According to rev-vdW-DF2, the reaction Ru(PhEt)(chd)* → Ru(chd)* + PhEt* on Ru(0001) precovered with 0.6 PhEt per nm² (1.59 nm² cell, PhEt: ethylbenzene, chd: 1,3-cyclohexadiene) (remark: this method missed its lab check on clean surfaces' barriers; DFT didn't follow the whole path) has an activation energy from the adsorbed reactant of 1.04 eV. According to RPBE//rev-vdW-DF2, the reaction CHCC* → CHC* + C* on Mo(111) has an activation energy from the adsorbed reactant of 1.06 eV.